Simulation summary

| Crystal | Symmetry | Functional | dE_g/dT near 300 K (fixed lattice, r2SCAN phonons) [meV/K] |
|---|---|---|---|
| Zn2PtO4 | #74 | DFT-r2SCAN | -0.309 |